Computed values

ordered Hf0.4Zr0.4Ti0.2S2 [Cm, monoclinic] by rev-vdW-DF2 -> calculated largest energy gap near the Fermi level 0.435 eV, calculated E_LUMO − E_HOMO 0.435 eV
Tl2MnSnTe4 [I-42m], neutral Mn vacancy, 32-atom cell by HSE06 (remark: not the ground state) -> calculated largest energy gap near the Fermi level 0.736 eV, M_tot per cell 15 Bohr magnetons, largest local spin magnetic moment μ_spin 4.623 Bohr magnetons
Ga2InSb3 [Cc, monoclinic], point defect Ti(Ga) (site 1 of 2), 1 out of 12 by HSE06 -> calculated largest energy gap near the Fermi level 0.767 eV, calculated E_LUMO − E_HOMO 0.767 eV, M_tot per cell 1 Bohr magnetons, largest local spin magnetic moment μ_spin 0.982 Bohr magnetons
KScO2 [P63/mmc] by r²SCAN -> calculated largest energy gap near the Fermi level 4.295 eV, calculated E_LUMO − E_HOMO 4.295 eV
vysotskite (palladium sulfide), point defect Mg(Pd) (site 2 of 3), 1 out of 16 by PBE0 -> calculated largest energy gap near the Fermi level 1.694 eV, calculated E_LUMO − E_HOMO 1.694 eV [lab value: undoped PdS (P42/m): band gap 1.6 eV]
InGeO3 [P-31m, trigonal], point defect Pb(Ge), 1 out of 6 by HLE17 -> calculated largest energy gap near the Fermi level 1.485 eV, calculated E_LUMO − E_HOMO 1.485 eV
hafnium trisulfide (HfS3) [P21/m, monoclinic] by evGW0@r²SCAN -> calculated largest energy gap near the Fermi level 2.352 eV, calculated E_LUMO − E_HOMO 2.352 eV [lab value: optical gap 2.8 eV (ZrSe3 type, optical absorption)]
Cu2CdSiS4 [Pmn21] by DSH -> calculated largest energy gap near the Fermi level 2.938 eV, calculated E_LUMO − E_HOMO 2.938 eV [lab value: band gap 2.45 eV (orthorhombic)]
Mg4Si4SeO11 [P1, triclinic], middle impurity pair by HSE06 (remark: doubtful: the cells may differ in a second way, such as a distortion that only some of them made, so their differences needn't come from the stated change) -> calculated largest energy gap near the Fermi level 3.970 eV
Cu3CsO2 [P-3m1, trigonal], point defect Mn(Cu), 1 out of 18 by HSE06 -> calculated largest energy gap near the Fermi level 1.712 eV, calculated E_LUMO − E_HOMO 1.712 eV, M_tot per cell 4 Bohr magnetons, largest local spin magnetic moment μ_spin 3.620 Bohr magnetons
ordered Cs0.25Rb0.25Li0.5Br [Amm2, orthorhombic], point defect I(Br) (site 2 of 3), 1 out of 16 by r²SCAN -> calculated largest energy gap near the Fermi level 4.929 eV, calculated E_LUMO − E_HOMO 4.929 eV
Cd2Rb2SSe2 [C2/m, monoclinic], neutral point defect V(Cd), 28-atom supercell by HSE06 (remark: doubtful: the moment doesn't fit the electron count, so bands are partly filled on this k-mesh) -> calculated largest energy gap near the Fermi level 1.745 eV, calculated E_LUMO − E_HOMO 0.000 eV, M_tot per cell 1 Bohr magnetons, largest local spin magnetic moment μ_spin 0.463 Bohr magnetons
ordered In0.25Ga0.75Te0.75S0.25 [P3m1, trigonal], neutral point defect V(Ga) (site 2 of 3), 32-atom supercell by HSE06+D3(BJ) -> calculated largest energy gap near the Fermi level 0.502 eV, calculated E_LUMO − E_HOMO 0.000 eV
TlLiSe2 [I-42d, tetragonal], point defect In(Tl), 1 out of 8 by PBEsol -> calculated largest energy gap near the Fermi level 0.898 eV, calculated E_LUMO − E_HOMO 0.898 eV
AlGa3In2N6 [R3, rhombohedral] by SOGGA11-X -> calculated largest energy gap near the Fermi level 4.362 eV, calculated E_LUMO − E_HOMO 4.362 eV
Ba2LaTaO6 [R-3], Au substituting for Ta, 1 in 4 by r²SCAN -> calculated largest energy gap near the Fermi level 2.265 eV, calculated E_LUMO − E_HOMO 2.265 eV